DFT results

- L10 VIr (P4/mmm), Rh substituting for Ir, 1 in 16: r2SCAN+D3(BJ)-ATM density of states N(E) averaged over approximately E_F ± 0.4 eV 1.002 states/eV per atom
- Ti10BC5Si4 (P2/m): DFT-PBEsol density of states N(E) averaged over approximately E_F ± 0.4 eV 0.321 states/eV per atom, mixing enthalpy with respect to R-3m Ti5C3Si2 and R-3m Ti5B3Si2 -4.217 meV atom⁻¹
- CaPd2Ag4 (I4/mmm), neutral Ag-on-Pd antisite, 28-atom cell: r2SCAN+SOC density of states N(E) averaged over approximately E_F ± 0.4 eV 0.302 states/eV per atom
- AlSr2BaO (Pmmm, No. 47), neutral vacancy on the Sr sublattice (VSr), 30-atom cell: HISS density of states N(E) averaged over approximately E_F ± 0.4 eV 0.577 states/eV per atom